Computed values

compound, symmetry, functional, transverse speed of sound in a polycrystal [km/s], elastic Debye temperature [K]
MnNi3Rh3Ta, Amm2, MACE-MPA-0 (machine-learned potential), 3.095, 432.4